| Compound | Case | Method | Remark | Result |
|---|---|---|---|---|
| amorphous Al2O3 film surface with an areal OH density of 7.2/nm² | reaction AsH3 → AsH2* + H* (with the H going to the surface's O), 1.11 nm² cell, gas at 10 Pa | transition-state theory on rev-vdW-DF2//r²SCAN+rVV10 | this method missed its lab check on sticking probabilities; a lower path may exist; one patch of a glass that a learned potential made; the slab has a lower form | Arrhenius activation energy of the reaction from the adsorbed state (250 °C) 1.18 eV; log10 of the rate constant of the reaction from the adsorbed state in s⁻¹ (250 °C) 1.2; log10 of the reverse rate constant in s⁻¹ (250 °C) 5.8; log10 of the forward rate per site in s⁻¹, ignoring the reverse reaction (250 °C) -7.2 |
| bare Ru(0001) | reaction HfCl4 → HfCl3* + Cl* at a full inhibitor layer of pivalic acid (bound by tBuCOOH → C5H9O2* + ½ H2; 3.8 per nm²), 1.57 nm² cell, gas at 10 Pa | transition-state theory on r²SCAN+rVV10 | not checked against measurements; from a constrained structure, not a true saddle; the top may be a constrained point on the way into the layer; with estimated vibrations | Arrhenius activation energy of the reaction from the adsorbed state (250 °C) 0.28 eV; log10 of the prefactor of the reaction from the adsorbed state in s⁻¹ (250 °C) 12.1; log10 of the rate constant of the reaction from the adsorbed state in s⁻¹ (250 °C) 9.4; log10 of the reverse rate constant in s⁻¹ (250 °C) -2.1; log10 of the reaction probability per collision (250 °C) -2.6 |